{"compound": "substitutional Cl at the O site in a-InGaZnO with In:Ga:Zn = 3:1:1", "system": "parent site O, CN = 4: Ga (1.87 Å), In (2.18, 2.25, 2.30 Å)", "method": "r2SCAN", "remark": "a learned potential made the glass; not checked against measurements; one site in one model", "ΔE for filling V_O with ½Cl₂ (q = 0 → +1, EF = E_CBM, negative if favorable) [eV]": -1.72, "ΔE for filling V_O with ½Cl₂ (q = +2 → +1, EF = E_CBM, negative if favorable) [eV]": -1.41}
{"compound": "one N atom replacing one O atom in a-In₂O₃", "system": "in place of an O atom that had three In nearest neighbors at 2.09, 2.10 and 2.17 Å", "method": "DD-PBE0", "remark": "a learned potential made the glass; not checked against measurements, and a related check on crystals missed; one site in one model", "ΔE for filling V_O with ½N₂ (q = 0 → -1, EF = E_CBM, negative if favorable) [eV]": 1.03, "ΔE for filling V_O with ½N₂ (q = +2 → -1, EF = E_CBM, negative if favorable) [eV]": 1.34}
{"compound": "fluorine substituting for oxygen in amorphous InGaZnO₄ generated with a cooling rate of 3 K/ps", "system": "parent site O, CN = 4: Zn (1.98 Å), In (2.15, 2.17, 2.19 Å)", "method": "DD-PBE0", "remark": "a learned potential made the glass; not checked against measurements; one site in one model", "ΔE for filling V_O with ½F₂ (q = 0 → +1, EF = E_CBM, negative if favorable) [eV]": -4.70, "ΔE for filling V_O with ½F₂ (q = +2 → +1, EF = E_CBM, negative if favorable) [eV]": -4.89}
{"compound": "substitutional F at the O site in a-InGaZnO with In:Ga:Zn = 2:1:2", "system": "parent site O, CN = 4: Ga (1.82 Å), In (2.17, 2.27, 2.31 Å)", "method": "HISS", "remark": "a learned potential made the glass; not checked against measurements; one site in one model", "ΔE for filling V_O with ½F₂ (q = 0 → +1, EF = E_CBM, negative if favorable) [eV]": -4.38, "ΔE for filling V_O with ½F₂ (q = +2 → +1, EF = E_CBM, negative if favorable) [eV]": -4.97}
{"compound": "F on O's site in amorphous In-Ga-Zn oxide (In:Ga:Zn = 1:4:1)", "system": "at an O site originally bonded to Zn at 1.96 Å, Zn at 1.98 Å, Ga at 2.02 Å, In at 2.17 Å", "method": "HSE06", "remark": "a learned potential made the glass; not checked against measurements; one site in one model", "ΔE for filling V_O with ½F₂ (q = 0 → +1, EF = E_CBM, negative if favorable) [eV]": -4.37, "ΔE for filling V_O with ½F₂ (q = +2 → +1, EF = E_CBM, negative if favorable) [eV]": -4.72}
{"compound": "substitutional chlorine impurity (Cl_O) in an amorphous oxide of Ga and Zn in the atomic ratio 1:5", "system": "at an O site with original Zn–O bond lengths of 1.96, 2.00, 2.02 and 2.03 Å", "method": "DD-PBE0", "remark": "a learned potential made the glass; not checked against measurements; one site in one model", "ΔE for filling V_O with ½Cl₂ (q = 0 → +1, EF = E_CBM, negative if favorable) [eV]": -1.70, "ΔE for filling V_O with ½Cl₂ (q = +2 → +1, EF = E_CBM, negative if favorable) [eV]": -3.81}
{"compound": "substitutional fluorine impurity (F_O) in an amorphous oxide of In and Zn in the atomic ratio 5:1", "system": "at an O site originally bonded to Zn at 2.04 Å, In at 2.27 Å, In at 2.32 Å, In at 2.43 Å, In at 2.53 Å", "method": "HSE06", "remark": "a learned potential made the glass; not checked against measurements; one site in one model", "ΔE for filling V_O with ½F₂ (q = +2 → +1, EF = E_CBM, negative if favorable) [eV]": -4.12}
{"compound": "substitutional fluorine impurity (F_O) in an amorphous oxide of In and Ga in the atomic ratio 1:1", "system": "O site, d(Ga–O) = 1.84, 1.84 Å and d(In–O) = 2.18 Å in the defect-free cell", "method": "HSE06 (relaxed in HSE06)", "remark": "a learned potential made the glass; not checked against measurements; one site in one model", "ΔE for filling V_O with ½F₂ (q = 0 → +1, EF = E_CBM, negative if favorable) [eV]": -4.26, "ΔE for filling V_O with ½F₂ (q = +2 → +1, EF = E_CBM, negative if favorable) [eV]": -4.03}